[r²SCAN] monoclinic cadmium metaborate (CdB2O4) (Pc): heat of formation = -2.2 eV per atom
[r²SCAN] tetragonal thallium indium telluride (TlInTe2) (I-4m2): heat of formation = -0.4 eV per atom